Q: What does HSE06 on r2SCAN geometries give for an O atom (neighbours Ga at 2.10 Å (which has 4 O), In at 2.13 Å (5 O), In at 2.13 Å (6 O), In at 2.19 Å (6 O); 3.84 Å from the defect) at interstitial H (charge -1; as H on metal; nearest metals Ga at 1.7 Å, Zn at 1.8 Å, Zn at 2.1 Å, Zn at 3.3 Å and Ga at 3.7 Å) in low-density a-InGaZnO<sub>4</sub> (ρ = 5.53 g/cm³) (remark: such values missed their lab check; a learned potential made the glass; usually not the lowest form at this charge; includes a lasting rearrangement of the glass)?
A: The quadrupole coupling C_Q of ¹⁷O is -1.95 MHz and the field-gradient asymmetry η is 0.55.